Simulation summary

At the DFT (PBEsol) level, a neutral Cs monovacancy (v_Cs) in CsSe3V (C222_1) (40-atom cell, from the pure elements) shows a defect formation energy of 3.12 eV. At the HISS level, the Au5LaY4(110) surface (P4/mmm) (7.5 Å film) (remark: doubtful: it includes the strain energy of another functional's geometry) shows a surface energy γ of 1.03 J m-2. According to hybrid DFT (HSE06), GaGeSnY2 (P2_1/m) has a near-Fermi-level density of states (DOS, window half-width ≈ 0.4 eV) of 0.402 states/eV per atom. According to DFT (r2SCAN), a Ta-for-Mo substitution (Ta_Mo) (site 2 of 2) in β-MgMoO4 (1 in 4) has a substitution energy of -0.01 eV. At the r²SCAN+D3(BJ) level, Sb substituting for Se (site 4 of 7) in Ga5Al3TeSe7 (P3m1) (3.57% Sb) (remark: doubtful: the moment doesn't fit the electron count, so bands are partly filled on this k-mesh) shows a calculated widest gap in the density of states around EF of 0.852 eV and a calculated energy gap between occupied and unoccupied states of 0.000 eV. According to r²SCAN+rVV10, a Na-for-Sr substitution (Na_Sr) (4-fold site) in HfO3Sr (Cmcm) (25% Na) has a total spin moment per cell of 1 Bohr magnetons and a max. atomic spin moment ms of 0.138 Bohr magnetons. According to r²SCAN+D3(BJ), a neutral Se-on-Te antisite (site 1 of 2) in InGa3TeSe3 (P1) (32-atom cell, from the pure elements) has a defect formation energy of -0.52 eV. At the DFT (r2SCAN) level, V2Pd3 (P21/m) shows a calculated electronic band gap of 0.00 eV.